DFT results

- Ti₃Rh₄In (space group Pmma): DFT-r2SCAN electron occupation of the 5p subshell per indium atom 2.4, occupied In 5p band center relative to the Fermi level -3.75 eV
- TlBa₂PaO₆ (space group C2/m): DFT-r2SCAN electron occupation of the 6d subshell per protactinium atom 1.8, band center ε_6d − E_VBM of occupied Pa states -2.94 eV, electron occupation of the 5f subshell per protactinium atom 1.6, band center ε_5f − E_VBM of occupied Pa states -1.80 eV, electron occupation of the 2p subshell per oxygen atom 4.9, band center ε_2p − E_VBM of occupied O states -1.94 eV
- tetragonal PbTiO3 (space group P4mm): DFT-r2SCAN electron occupation of the 6s subshell per lead atom 1.8, band center ε_6s − E_VBM of occupied Pb states -5.64 eV, electron occupation of the 6p subshell per lead atom 0.9, band center ε_6p − E_VBM of occupied Pb states -3.65 eV, electron occupation of the 3d subshell per titanium atom 2.0, band center ε_3d − E_VBM of occupied Ti states -3.67 eV
- PbBi2Se4 (space group R-3m): r²SCAN+rVV10 electron occupation of the 4p subshell per selenium atom 4.5, band center ε_4p − E_VBM of occupied Se states -2.41 eV
- Cs2MnP2O7 (space group Pnma): r²SCAN+U electron occupation of the 2p subshell per oxygen atom 5.1, band center ε_2p − E_VBM of occupied O states -3.65 eV
- K₂WO₂(P₂O₇) (space group C2/c): DFT-r2SCAN electron occupation of the 2p subshell per oxygen atom 5.0, band center ε_2p − E_VBM of occupied O states -2.37 eV
- Ca₂Cu₃Ge₂ (space group C2/m): DFT-r2SCAN electron occupation of the 3d subshell per copper atom 9.8, occupied Cu 3d band center relative to the Fermi level -3.22 eV, electron occupation of the 4s subshell per germanium atom 1.7, occupied Ge 4s band center relative to the Fermi level -8.57 eV, electron occupation of the 4p subshell per germanium atom 3.7, occupied Ge 4p band center relative to the Fermi level -2.77 eV
- RbNa₂BiF₆ (space group R3): DFT-r2SCAN electron occupation of the 2p subshell per fluorine atom 5.7, band center ε_2p − E_VBM of occupied F states -2.06 eV
- La3Zn3Ga8 (space group C2/m): DFT-r2SCAN electron occupation of the 4s subshell per gallium atom 1.1, occupied Ga 4s band center relative to the Fermi level -6.26 eV, electron occupation of the 4p subshell per gallium atom 2.2, occupied Ga 4p band center relative to the Fermi level -3.02 eV
- α-Eu₂GeS₄: DFT-r2SCAN electron occupation of the 5d subshell per europium atom 1.3, electron occupation of the 4f subshell per europium atom 6.9, band center ε_4f − E_VBM of occupied Eu states -0.20 eV, electron occupation of the 4s subshell per germanium atom 1.1, band center ε_4s − E_VBM of occupied Ge states -11.85 eV, electron occupation of the 4p subshell per germanium atom 2.2
- Mg6Pd2Sn (space group Immm): DFT-r2SCAN electron occupation of the 4d subshell per palladium atom 9.7, occupied Pd 4d band center relative to the Fermi level -3.44 eV, electron occupation of the 5s subshell per tin atom 1.8, occupied Sn 5s band center relative to the Fermi level -7.78 eV, electron occupation of the 5p subshell per tin atom 4.1, occupied Sn 5p band center relative to the Fermi level -2.93 eV
- Zr₂ZnAs (space group Amm2): DFT-r2SCAN electron occupation of the 4p subshell per arsenic atom 3.9, occupied As 4p band center relative to the Fermi level -4.24 eV
- MnCr₄Te₈ (space group R3̄m): r²SCAN+rVV10 electron occupation of the 5p subshell per tellurium atom 4.4, occupied Te 5p band center relative to the Fermi level -2.65 eV
- La6P5Se (space group C2/m): r²SCAN+rVV10 electron occupation of the 5d subshell per lanthanum atom 1.9, electron occupation of the 4f subshell per lanthanum atom 0.2, occupied La 4f band center relative to the Fermi level -2.03 eV, electron occupation of the 3p subshell per phosphorus atom 3.9, occupied P 3p band center relative to the Fermi level -2.24 eV, electron occupation of the 4p subshell per selenium atom 4.5
- CH6CaN2O10Re2 (space group P-1): r²SCAN+rVV10 electron occupation of the 5d subshell per rhenium atom 3.9, band center ε_5d − E_VBM of occupied Re states -4.80 eV, electron occupation of the 2p subshell per carbon atom 1.6, band center ε_2p − E_VBM of occupied C states -5.69 eV, electron occupation of the 2p subshell per oxygen atom 4.8, band center ε_2p − E_VBM of occupied O states -2.67 eV
- LiAsF₆·3H₂O (space group P6₃mc): r²SCAN+rVV10 electron occupation of the 1s subshell per hydrogen atom 0.3, band center ε_1s − E_VBM of occupied H states -6.11 eV, electron occupation of the 4s subshell per arsenic atom 0.6, band center ε_4s − E_VBM of occupied As states -10.07 eV, electron occupation of the 4p subshell per arsenic atom 0.9, band center ε_4p − E_VBM of occupied As states -6.25 eV
- MgCdS2 (space group Pmn21): DFT-r2SCAN electron occupation of the 4d subshell per cadmium atom 10, band center ε_4d − E_VBM of occupied Cd states -7.67 eV, electron occupation of the 3p subshell per sulfur atom 5.3, band center ε_3p − E_VBM of occupied S states -1.89 eV
- C₁₂H₂₄Ba₂Cl₂N₄NiO₁₈ (space group P1̄): r²SCAN+U+rVV10 electron occupation of the 2p subshell per oxygen atom 4.9, band center ε_2p − E_VBM of occupied O states -3.62 eV, electron occupation of the 2p subshell per nitrogen atom 3.3, band center ε_2p − E_VBM of occupied N states -4.46 eV, electron occupation of the 1s subshell per hydrogen atom 0.4, band center ε_1s − E_VBM of occupied H states -6.77 eV
- rock-salt CrN (space group Fm3̄m): DFT-r2SCAN electron occupation of the 3d subshell per chromium atom 4.4, band center ε_3d − E_VBM of occupied Cr states -2.81 eV, electron occupation of the 2p subshell per nitrogen atom 4.3, band center ε_2p − E_VBM of occupied N states -4.52 eV
- RaV12S16 (space group Cm): DFT-r2SCAN electron occupation of the 3d subshell per vanadium atom 3.8, band center ε_3d − E_VBM of occupied V states -1.99 eV, electron occupation of the 3p subshell per sulfur atom 4.8, band center ε_3p − E_VBM of occupied S states -4.01 eV
- NaSi2O4(OH)·H2O (space group Fdd2): DFT-r2SCAN electron occupation of the 1s subshell per hydrogen atom 0.4, band center ε_1s − E_VBM of occupied H states -5.97 eV, electron occupation of the 3p subshell per silicon atom 0.9, band center ε_3p − E_VBM of occupied Si states -4.48 eV, electron occupation of the 2p subshell per oxygen atom 5.2, band center ε_2p − E_VBM of occupied O states -2.63 eV
- LaMgCd₂ (space group Fm3̄m): DFT-r2SCAN electron occupation of the 5d subshell per lanthanum atom 3.3, occupied La 5d band center relative to the Fermi level -1.87 eV, electron occupation of the 4f subshell per lanthanum atom 0.2, occupied La 4f band center relative to the Fermi level -1.08 eV, electron occupation of the 4d subshell per cadmium atom 9.9, occupied Cd 4d band center relative to the Fermi level -9.18 eV
- Y2AuSb4 (space group P-4m2): r²SCAN+rVV10 electron occupation of the 5p subshell per antimony atom 3.5, occupied Sb 5p band center relative to the Fermi level -2.80 eV
- CaPdAs (space group P6₃/mmc): DFT-r2SCAN electron occupation of the 4d subshell per palladium atom 9.4, occupied Pd 4d band center relative to the Fermi level -2.96 eV, electron occupation of the 4s subshell per arsenic atom 1.7, occupied As 4s band center relative to the Fermi level -10.98 eV, electron occupation of the 4p subshell per arsenic atom 4.2, occupied As 4p band center relative to the Fermi level -2.69 eV
- Ca₂Zn₃Al (space group Fmmm): DFT-r2SCAN electron occupation of the 3d subshell per zinc atom 10, occupied Zn 3d band center relative to the Fermi level -7.22 eV, electron occupation of the 3p subshell per aluminum atom 3.5, occupied Al 3p band center relative to the Fermi level -1.77 eV
- Ba₆AsP₂Cl₃ (space group C2/m): r²SCAN+rVV10 electron occupation of the 5p subshell per barium atom 6.0, band center ε_5p − E_VBM of occupied Ba states -12.80 eV, electron occupation of the 4s subshell per arsenic atom 1.8, band center ε_4s − E_VBM of occupied As states -8.24 eV, electron occupation of the 4p subshell per arsenic atom 5.0, band center ε_4p − E_VBM of occupied As states -0.29 eV
- La₂Pd₃Al₅ (space group Ibam): DFT-r2SCAN electron occupation of the 3p subshell per aluminum atom 2.1, occupied Al 3p band center relative to the Fermi level -2.74 eV
- Y6CN2S2 (space group C2/m): DFT-r2SCAN electron occupation of the 4d subshell per yttrium atom 1.8, occupied Y 4d band center relative to the Fermi level -2.91 eV, electron occupation of the 2p subshell per carbon atom 3.4, occupied C 2p band center relative to the Fermi level -2.05 eV, electron occupation of the 2p subshell per nitrogen atom 4.2, occupied N 2p band center relative to the Fermi level -3.47 eV
- Ba₄GeP₄ (space group P4₂/nmc): r²SCAN+rVV10 electron occupation of the 5p subshell per barium atom 6.0, band center ε_5p − E_VBM of occupied Ba states -13.10 eV, electron occupation of the 4s subshell per germanium atom 1.3, band center ε_4s − E_VBM of occupied Ge states -9.45 eV, electron occupation of the 4p subshell per germanium atom 2.6, electron occupation of the 3p subshell per phosphorus atom 4.6
- ErPtAs (space group P6₃/mmc): DFT-r2SCAN electron occupation of the 4p subshell per arsenic atom 3.8, occupied As 4p band center relative to the Fermi level -4.04 eV
- SrAu2Ga (space group R-3m): DFT-r2SCAN electron occupation of the 5d subshell per gold atom 9.7, occupied Au 5d band center relative to the Fermi level -4.87 eV, electron occupation of the 4s subshell per gallium atom 1.5, occupied Ga 4s band center relative to the Fermi level -6.56 eV, electron occupation of the 4p subshell per gallium atom 2.7, occupied Ga 4p band center relative to the Fermi level -3.11 eV
- SrAuIn₅ (space group P4/mmm): DFT-r2SCAN electron occupation of the 5d subshell per gold atom 9.5, occupied Au 5d band center relative to the Fermi level -5.40 eV, electron occupation of the 5s subshell per indium atom 1.3, occupied In 5s band center relative to the Fermi level -5.26 eV, electron occupation of the 5p subshell per indium atom 2.0, occupied In 5p band center relative to the Fermi level -3.04 eV